Computed values

tetragonal HfTi$_3$N$_2$ (No. 99), uniaxially strained by +0.75% along [001] by vdW-DF3-opt2 -> computed energy gap 0.00 eV
rhombohedral CdLa$_2$MnO$_6$ (No. 148), lattice fixed to that of MgLa$_2$MnO$_6$ by PBEsol+DMFT -> computed energy gap 2.98 eV